Calculated properties

Compound & Case & Method & Remark & Result \\
\hline
Si(100)-(2×1), with one Cl on each dimer atom & one impact of a neutral 50 eV Ar atom, incident at 55° from the normal, on a line that passes 1.76 Å from Cl 1.9 Å above the top and 0.50 Å from Cl 1.9 Å above the top, slab at 0 K, depths below the host's highest atom, negative above it & r2SCAN molecular dynamics & one trajectory, not a mean & rise in potential energy 0.8 fs into the simulation -0.02 eV; rise in potential energy 5 fs into the simulation 0.05 eV; rise in potential energy 9.2 fs into the simulation 0.50 eV; rise in potential energy 13.4 fs into the simulation 2.17 eV; rise in potential energy 17.8 fs into the simulation 4.57 eV; rise in potential energy 22.2 fs into the simulation 4.10 eV \\
bare Pt(111) & one impact of a neutral 4 eV Xe atom, incident at 45° from the normal, on a line that passes 1.40 Å from Pt at the top and 1.12 Å from Pt at the top, slab at 0 K, depths below the host's highest atom, negative above it & r2SCAN molecular dynamics & one trajectory, not a mean & rise in potential energy 160.8 fs into the simulation 1.65 eV; rise in potential energy 172.8 fs into the simulation 1.54 eV; rise in potential energy 244.8 fs into the simulation 1.04 eV; rise in potential energy 316.8 fs into the simulation 0.87 eV; rise in potential energy 352.8 fs into the simulation 0.62 eV; rise in potential energy 424.8 fs into the simulation 0.47 eV \\